DFT results

Calculations on the Ir_Si defect in TiSi2 (titanium silicide) (Fddd, orthorhombic) (element-rich limits at μi = μi(pure element) or where a vacancy formation energy reaches zero, other compounds neglected) with DFT-r2SCAN (remark: not checked against measurements) yield a dissolution energy of Ir from bulk Ir (Ti-rich) of 0.09 eV and a dissolution energy of Ir from bulk Ir (Si-rich) of 0.88 eV.

With optB86b-vdW on r2SCAN geometries, we obtain for the Sn_Nb defect in NbC (niobium carbide) (Fm-3m, cubic) (remark: not checked against measurements) a Sn impurity formation energy, referenced to bulk Sn and bulk Nb of 5.47 eV.